{"compound": "trigonal Na2PdC2", "space_group": "P-3m1", "method": "r2SCAN", "density ρ [g/cc]": 3.27, "formation energy ΔE_cp relative to the most competing phases [meV per atom]": 23, "E_coh [eV per atom]": 4.33}
{"compound": "orthorhombic GaTeCl", "space_group": "Pnnm", "lab value": "GaTeCl (phase not stated): density = 4.17 g/cm³", "method": "r2SCAN+D4", "density ρ [g/cc]": 4.44, "formation energy ΔE_cp relative to the most competing phases [meV per atom]": -54}